Simulation summary

Task: estimate the HSE06-D3(BJ)//r2SCAN+rVV10 result for the etch step *InF4 + *O + HF(g) + H2O(g) → *InF4-F + *O-H + H2O(g) (HF splitting its H-F bond over InF4 and O, with H2O as the proton's relay) on In₂O₃(111) (bixbyite), fluorinated with 10.1 F atoms per nm² (cell area 1.78 nm²) (remark: one edge is a state of the slab's back; other bonds change too; the surface has many forms, and lower ones may exist).
Answer: computed thin-slab energy gap at the reaction saddle point, taking surface states into account 2.46 eV

Q: What does rev-vdW-DF2 give for an ordered monolayer of the phosphonic acid C6H6F9O3P (R-PO(OH)2 → RPO3H* + ½ H2, R = 1H,1H,2H,2H-perfluorohexyl) on adsorbate-free Ag(111) surface (molecular coverage 2.78 nm⁻², 1 per periodic cell) (remark: not checked against measurements)?
A: The grafting energy per molecule from the vapour onto the ungrafted surface (favourable when negative) is -1.44 eV, the areal reaction energy ΔE/A (uncoated surface and gas as reference, ΔE < 0 favorable) is -4.0 eV/nm² and the Φ_bare is 4.77 eV.

Q: What does r2SCAN-D4//ωB97X-D3(BJ) give for the product complex of the gas-phase protolysis Rh(C2H4)2Cp + CH3SH → Rh(C2H4)2(CH3S) + CpH (calculated as a singlet) (remark: not checked against measurements)?
A: The enthalpy change from the free reactants at 298 K is 40.9 kJ mol⁻¹.

Task: estimate the ωB97M-V//ωB97X-D3(BJ) result for the gas-phase reaction MoH2Cp2 + Si(OOH)(OSiH3)3 → MoH(OOSi(OSiH3)3)Cp2 + H2 (second reactant: a molecular model of a hydroperoxide; surface modeled: silica) (remark: not checked against measurements; another of the model's groups binds in the highest saddle, which may lie too low).
Answer: activation enthalpy at 298 K relative to the separated reactants on the singlet surface 122.2 kJ mol⁻¹

Q: What does r²SCAN give for the recoil ejection of Cl from the surface of chlorinated monoclinic HfO₂(-111) with 2.3 terminal and 6.9 bridging Cl per nm² (θ = 50° from the outward normal, φ random over open azimuths, highest atom Cl bound to the surface by 1 Cl-Hf bond, 1.31 nm² cell, T = 0 K) (remark: not checked against measurements)?
A: The energy cost of removing a neutral chlorine atom with all atomic positions fixed is 5.28 eV.

Q: What does LAK on r2SCAN geometries give for a Zn atom (bonded to 5 O; 3.39 Å from the defect) at an O vacancy (charge +2; the missing O was bonded to 1 In and 2 Zn; nearest metals Zn at 2.0 Å, In at 2.2 Å, Zn at 2.4 Å, Ga at 2.7 Å and Ga at 2.7 Å) in amorphous InGaZnO4 (remark: such values missed their lab check; a learned potential made the glass)?
A: The ⁶⁷Zn C_Q is 20.2 MHz.

Q: What does r²SCAN give for interstitial Si at the Frank partial of vacancy type in Si (Fd-3m) (Burgers vector 1/3⟨111⟩, line along ⟨110⟩, fault plane (111), core structure: 5/7 ring, with every atom fourfold, one defect per 15.4 Å of line) (remark: this method missed its lab check; may include the metastable core's own relaxation)?
A: The defect–dislocation interaction energy at EF = Eg/2 above the VBM, attraction counted as positive, charge 0 at the core and +2 in bulk is 2.82 eV and the defect–dislocation interaction energy at defect charge q = 0, with attraction counted as positive is 2.93 eV.

Task: estimate the optB88-vdW//rev-vdW-DF2 result for the surface reaction SiH₃CH₃* → SiH₂CH₃* + H* over CoSi(100) (Co/Si termination) at an acac coverage of 2.6 per nm² (1.56 nm² cell, acac: acetylacetonate) (remark: the same calculation in rev-vdW-DF2 missed its lab check on clean surfaces' barriers; any barrier to entering the layer is left out; the top lies below the separated reactants or products).
Answer: transition-state level on the energy profile, with the gas-phase reactant as zero -0.33 eV

Q: What does transition-state theory on HSE06-D3(BJ)//r2SCAN+rVV10 give for the reaction GeH2* → Ge* + H2(g) (elimination from an adsorbed fragment; the group's H leaves with one of its own H atoms) bridging neighbouring atoms of two dimers in one row (Ge and Ge) on H/Ge(001)-(2×1), H-covered everywhere but the reaction site (2.56 nm² supercell) (remark: not checked against measurements)?
A: The log₁₀ of the first-order rate constant for barrier crossing at 300 °C, in s⁻¹ is -0.2, the log₁₀ of the first-order rate constant for barrier crossing at 400 °C, in s⁻¹ is 1.9 and the log₁₀ of the first-order rate constant for barrier crossing at 500 °C, in s⁻¹ is 3.5.

Q: What does HSE06 on r2SCAN geometries give for an O atom (bonded to 4 Zn; 3.71 Å from the defect) at interstitial H (charge -1; as a hydroxyl; nearest metals Zn at 2.3 Å, Zn at 2.5 Å, Zn at 2.7 Å, In at 2.7 Å and In at 2.7 Å) in amorphous InZnO_x (In/Zn = 1/3) (remark: such values missed their lab check; a learned potential made the glass; it may ionize in a larger cell; metals trap two of the electrons, and in HSE06 such forms are almost never as stable as charge +1)?
A: The oxygen-17 quadrupolar coupling C_Q is 3.55 MHz.

Task: estimate the r²SCAN result for Ni-site Ru at the Σ11 symmetric tilt grain boundary with (113) boundary plane and [1-10] tilt axis in fluorite NiSi₂ (Ni substitutional site, 1.9 Å off the boundary plane, 1 solute/0.72 nm²) (remark: not checked against measurements).
Answer: bulk-to-segregation-site energy difference for the solute, substitutional in bulk NiSi₂ as reference (negative = exothermic segregation) 0.69 eV

Task: estimate the PBE0-D3(BJ)//ωB97X-D3(BJ) result for the vapor-phase conversion of Rh(CH₂CHCH₂)(CO)₂ into RhH(CH₂CHCH₂)(SiCl₃)(CO)₂ via SiHCl₃ oxidative addition (remark: the same calculation in ωB97M-V missed its lab check on activation energies).
Answer: activation enthalpy at 298 K relative to the separated reactants on the singlet surface -4.7 kJ mol⁻¹

Task: estimate the r²SCAN result for N_O in rutile SnO₂ (spin state with total moment 2 μB for defect charge +3 and 1 μB for defect charge +2) (remark: it has rearranged away from the named sites; one charge is never the lowest (negative U); one charge would lose its carrier to a band).
Answer: ΔQ in the one-dimensional configuration coordinate diagram (+3/+2) 3.16 amu^½ Å and largest atomic displacement between the +3 and +2 charge states 0.30 Å

Q: What does PBEsol on rescaled r2SCAN geometries give for the bound S–vacancy pair, with the vacancy on the Ni site, in trigonal Al₃Ni₂ (No. 164) (remark: not checked against measurements; the lowest interstitial has a host atom off its site, which may take a high barrier to reach; in the undisturbed crystal it would dissolve less, bind to vacancies more strongly and perhaps move faster)?
A: The base-10 logarithm of the number of vacancies per host atom needed to bind half of the sulfur atoms at 100 °C is -16.7, the base-10 logarithm of the number of vacancies per host atom needed to bind half of the sulfur atoms at 400 °C is -9.2 and the base-10 logarithm of the number of vacancies per host atom needed to bind half of the sulfur atoms at 800 °C is -5.7.

Q: What does GGA-PBEsol give for the band of the torsion of SH2 bonded to Zn (one mode per cell) at the reacting site before the step S-H* + HfCl4 → S-HfCl3* + HCl on zinc-blende ZnS(110) slab bearing two intact H₂S, one SH and one H for every three surface Zn atoms (1.2 nm² surface cell)?
A: The harm. freq. is 372 cm⁻¹.

Task: estimate the one-shot HSE06 on r2SCAN+rVV10 orbitals and geometries result for a substrate-free ZrO₂ film 6 cation layers thick, cut parallel to the (-111) plane of the monoclinic P21/c crystal (bare, doped with 1 N for O and 1 F for O per 44 Å² cell, dopants in the outermost cation layer) (remark: not checked against measurements; the k-mesh can miss a band edge).
Answer: ionization potential (IP) at the face nearest the dopants 7.15 eV, ionization potential on the side away from the dopants 7.45 eV, electron affinity of the surface near the dopants 2.22 eV, electron affinity χ on the far side of the film 2.52 eV and computed E_gap (counting any surface states) 4.93 eV

Q: What does GGA-PBEsol give for the band of the N-C stretch of CH2 bonded to C and N (mixed with the N-C stretch of CH3 bonded to N; 2 modes per cell) at the reacting site after the step N-H* + Hf(NEtMe)4 → N-Hf(NEtMe)3* + HNEtMe on AlN(10-10), with one NH2 on each top Al and one H on each top N (0.9 nm² cell) (remark: not checked against measurements; the product may have lower forms)?
A: The IR intensity per cell from the dynamic dipole normal to the surface is 14 km/mol.

Q: What does rev-vdW-DF2//r2SCAN+rVV10 give for the reaction Ga* + F* + H(Me2amd)(g) → Ga(Me2amd)* + HF(g) (Me2amd = N,N'-dimethylacetamidinate) at a top Ga atom (originally bonded to 6 F) on GaF3(01-12) at its sixfold site (2.01 nm² cell) (remark: not checked against measurements)?
A: The ΔE of ligand uptake is -1.42 eV.

Q: What does r2SCAN+rVV10 give for the polar orthorhombic Pca21 phase of Hf₀.₅Zr₀.₅O₂ with selenium on 3.12% of the anion sites (zero stress, one Hf₁₆Zr₁₆O₆₂Se₂ SQS supercell, coherent switching path through the t-phase) (remark: the tetragonal structure is distorted)?
A: The average displacement of the anions with respect to the cations is 0.679 Å and the effective charge of an anion over its travel is -1.95 e.

Task: estimate the rev-vdW-DF2 result for the reaction SiH3N(CH3)2* → SiH2N(CH3)2* + H* on Si-terminated C54-TiSi2(111) precovered with 3.7 N(CH3)2 per nm² (1.36 nm² cell) (remark: this method missed its lab check on clean surfaces' barriers; the layer rearranges into a higher form than its reference, and a lower one may exist; any barrier to entering the layer is left out).
Answer: transition-state level on the energy profile, with the gas-phase reactant as zero 0.10 eV

Q: What does PW6B95-D3(BJ)//ωB97X-D3(BJ) give for the gas-phase ligand exchange Rh(Me-amd)(CO)2 + Zn(C2H5)2 → Rh(C2H5)(CO)2 + Zn(Me-amd)(C2H5) (Me-amd: N,N'-dimethylacetamidinate) (remark: not checked against measurements; the saddle lies below the separated products)?
A: The activation enthalpy at 298 K relative to the separated reactants on the singlet surface is -2.1 kJ mol⁻¹.

Task: estimate the r2SCAN on HSE06 geometries result for Oᵢ–Hf_La in hexagonal La₂O₃ (charge +2, spin 1/2, about C1 symmetry, nucleus: La with 7 O at 2.32 to 2.73 Å, 2.65 Å from the atom with the most spin).
Answer: ∫(ρ↑ − ρ↓) dV over the atom's Voronoi cell 0.009 electrons

Q: What does r²SCAN give for a Zn atom (bonded to 4 O; 3.65 Å from the defect) at an O vacancy (charge +2; the missing O was bonded to 1 In, 1 Ga and 2 Zn; nearest metals Zn at 2.2 Å, Ga at 2.3 Å, Zn at 2.4 Å, In at 2.6 Å and Zn at 3.4 Å) in a-InGaZnO (In:Ga:Zn = 2:1:3) (remark: not checked against measurements; a learned potential made the glass; without the cell's charged background, about 0.2 eV higher per unit of positive charge; with the core hole its sign may differ)?
A: The Zn 1s binding energy shift in the initial-state approximation, relative to the Zn mean in the pristine film is -0.33 eV and the initial-state Zn 1s core-level binding energy shift relative to the same atom in the defect-free structure is -0.23 eV.

Q: What does r²SCAN give for the substitutional Zn-F pair (both on Cu sites) in cubic Cu (No. 225) (d = 4.33 Å vs 4.37 Å on the ideal lattice, 1 host neighbor in common, 108-site cell)?
A: The V_rel(pair) − ΣV_rel(isolated defects) is -0.1 Å3, the largest shift in position of any host atom is 0.07 Å, the QTAIM atomic charge q(Zn) is 0.28 e, the d_min(Zn-Cu) is 2.52 Å, the offset Δr(Zn) from the lattice site is 0.01 Å and the QTAIM atomic charge q(F) is -0.75 e.

Q: What does harmonic transition-state theory on optB88-vdW//rev-vdW-DF2 give for the reaction MoHCp(CO)3* + O* → MoH(CO)3* + cyclo[CH(O)CHCHCHCH]* on Mo(110) precovered with 11.4 O per nm² (1.75 nm² cell) (remark: the same calculation in rev-vdW-DF2 missed its lab check on clean surfaces' barriers; a bond is so stretched that an adsorbate may be little more than its pieces; it may split as it lands; the layer rearranges into a lower form than its reference; the layer has a lower arrangement that the search missed; the barrier may be far too high, as the path may not begin at the reactant's lowest pose; only an estimate, as no saddle converged; may be too fast, as any rise to the separated fragments isn't counted)?
A: The log10 of the forward rate constant in s⁻¹ at 200 °C, per site at unit coverages is -21.1, the log10 of the forward rate constant in s⁻¹ at 300 °C, per site at unit coverages is -14.8 and the log10 of the forward rate constant in s⁻¹ at 400 °C, per site at unit coverages is -10.3.

Task: estimate the HSE result for the carbon interstitial (C_i) in the vicinity of the Al₂O₃–4H-SiC(0001) interface (a-Al₂O₃ on 4H-SiC(0001), Si face, interface 1, 3.1 Å into the Al₂O₃, neighbours 1 Al, 2 O at q = +2, 4 Al at q = -4) (remark: one site in one model; a metastable level; its depth differs with its charge; this method missed its lab check).
Answer: +2/+1 CTL referenced to the 4H-SiC VBM 1.10 eV, thermodynamic charge-transition level ε(+2/+1) below the conduction-band minimum of 4H-SiC 2.03 eV, +2/+1 CTL referenced to the VBM of amorphous Al₂O₃ 3.00 eV, energy from the +2/+1 transition level up to the amorphous Al₂O₃ CBM 2.44 eV, +1/0 CTL referenced to the 4H-SiC VBM 0.99 eV and thermodynamic charge-transition level ε(+1/0) below the conduction-band minimum of 4H-SiC 2.14 eV

Task: estimate the rev-vdW-DF2 result for ZrF₄ at Al-terminated ZrAl₃(110) (D0₂₃ phase).
Answer: d_min(Zr_ads-Zr_surf) 2.92 Å, nearest surface Al distance from adsorbate Zr 3.02 Å, nearest surface Al distance from adsorbate F 1.91 Å and r_max(Zr–F), adsorbate-internal bonds 2.11 Å

Task: estimate the LAK on r2SCAN geometries result for an O atom (bonded to 3 Ga and 1 Zn; 2.51 Å from the defect) at an O vacancy (charge 0; the missing O was bonded to 1 Ga and 3 Zn; nearest metals Zn at 1.6 Å, Zn at 1.6 Å, Zn at 1.9 Å, Ga at 2.2 Å and Ga at 3.2 Å) in amorphous Ga-Zn oxide (Ga:Zn = 1:1) (remark: such values missed their lab check; a learned potential made the glass).
Answer: oxygen-17 quadrupolar coupling C_Q 2.85 MHz

Task: estimate the ωB97M-V/C-PCM//B3LYP-D4 result for H₃O⁺-mediated hydrolysis of the P–O bond of PH(O)(OCH₂CH₃)-OCH₂CH₃ in water (3 additional explicit water molecules, 1 M etchant, associative mechanism) (remark: this method missed its lab check; probably too high, as the hydronium must stay beside the bond).
Answer: Gibbs free energy of the first transition state (P-O bond formation and 2 H transfers) relative to the separated reactants at 25 °C 114.0 kJ mol⁻¹ and Gibbs free energy of the product complex relative to the separated reactants at 25 °C 26.2 kJ mol⁻¹

Task: estimate the HSE06-D3(BJ)//r2SCAN+rVV10 result for the reaction Hf* + 4 F* + 2 H2(g) → Hf vacancy + HfH2F2(g) + 2 HF(g) at a top Hf atom (originally bonded to 6 F; already out on the surface, 6.3 Å from its lattice site) on fluorine-terminated m-HfO₂(-111) with a F surface density of 18.3 nm⁻² (reconstructed surface, 1.31 nm² cell) (remark: r2SCAN+rVV10 missed its lab check on which materials etch; the surface has many rebuilt forms, and lower ones may exist; the surface is metastable, as it has a lower form).
Answer: overall reaction energy, normalized per atom removed 6.56 eV

Task: estimate the LAK on r2SCAN geometries result for an O atom (bonded to 1 In and 2 Zn at 1.91 to 2.10 Å) in amorphous InZnO_x (In/Zn = 2/1) (pristine, quenched model 5) (remark: such values missed their lab check; a learned potential made the glass).
Answer: oxygen-17 quadrupolar coupling C_Q 3.64 MHz

Task: estimate the GGA-PBEsol result for diffusive transport of copper along the Σ3[1-10](112) symmetric tilt GB in rhodium (fcc) (remark: the same calculation in r2SCAN missed its lab check).
Answer: relative energy of substitutional Cu, referenced to the most stable Cu state there 0.00 eV, ΔE(Cu_Rh–V_Rh) vs. the lowest-energy Cu configuration there 1.71 eV and Cu interstitial(cy) energy relative to the Cu ground-state configuration there 1.88 eV